Simulation summary

We ran optB88-vdW on Cd2N2Se3S3 [P1] (remark: doubtful: it includes the strain energy of another functional's geometry) and found that its energy of mixing from CdNSe3 and CdNS3 in the R-3 structure is -4.215 meV/atom.